We ran r2SCAN+rVV10 on a HfSe3(1 1 0) slab (space group Cmcm, No. 63) (outermost layer Se, subsurface Se and Hf) and found that its surface energy is 0.35 J/m².